* AlAsGa2Sb2 [P3m1, No. 156]: LDA formation energy -0.19 eV/atom
* Mo4N3 [I4/mmm, No. 139]: HSE06 formation energy -0.11 eV/atom
* ordered AlAs0.8Sb0.2 [R3m, No. 160]: LDA formation energy -0.42 eV/atom
* LaTi2Ga4 [I4/mmm]: r²SCAN formation energy -0.54 eV/atom
* Ti2Pt2PbSi [P-4m2]: PET-OMAD-S (machine-learned potential) formation energy -0.73 eV/atom
* Al2As3In2N [P3m1, No. 156]: LDA formation energy -0.26 eV/atom
* La3O12Si2Y2 [C2/m, No. 12]: WC (remark: doubtful: it includes the strain energy of another functional's geometry) formation energy -3.28 eV/atom
* Au2BaIn2 [I4/mmm, No. 139]: PBEsol formation energy -0.56 eV/atom
* In4N3Sb [Pmm2, No. 25]: HSE06 formation energy 0.24 eV/atom
* CoCuSi2Sr2 [P-4m2, No. 115]: r²SCAN formation energy -0.35 eV/atom
* MoW2Ru3Ni6 [C2/m]: vdW-DF (remark: doubtful: it includes the strain energy of another functional's geometry) formation energy 0.02 eV/atom
* ordered Ga0.75Al0.25P0.75Sb0.25 [Amm2, No. 38]: r²SCAN formation energy -0.44 eV/atom
* CuAgZnGeS4 [I-4]: PET-MAD-S 1.6 (machine-learned potential) formation energy -0.53 eV/atom
* C2NbSi [R3m, No. 160]: PBEsol formation energy 0.13 eV/atom
* CuMgZr2 [P4mm, No. 99]: r²SCAN formation energy -0.08 eV/atom
* ordered Ge0.1Si0.9 [R3m, No. 160]: PET-OMat-S (machine-learned potential) formation energy 0.01 eV/atom
* Al7As4Sb3 [R3m]: LDA (remark: doubtful: it includes the strain energy of another functional's geometry) formation energy -0.33 eV/atom
* Ag2KPSe4 [I-42m, No. 121]: PBEsol+D3(BJ) formation energy -0.30 eV/atom
* AlCaCu2 [R-3m, No. 166]: HSE06 (remark: doubtful: it includes the strain energy of another functional's geometry) formation energy -0.25 eV/atom
* NaIn2BiI6 [R3]: HSE06 formation energy -0.75 eV/atom
* ordered Ga0.6Al0.4As0.2Sb0.8 [Imm2, No. 44]: HSE06 formation energy -0.30 eV/atom
* AlLa2Ni2Si [P4mm, No. 99]: r²SCAN formation energy -0.60 eV/atom
* BaN2Zr [P4/nmm, No. 129]: HSE06 (remark: doubtful: it includes the strain energy of another functional's geometry) formation energy -1.43 eV/atom
* CaCu2SSe [C2/m, No. 12]: r²SCAN+rVV10 formation energy -1.06 eV/atom